First-principles data

Ag<sub>2</sub>MgSiTeSe<sub>3</sub> (Cm), ordering with Cm symmetry, 50% of pairs unlike
functional: DFT-PBEsol
ΔH<sub>f</sub>: -0.3 eV per atom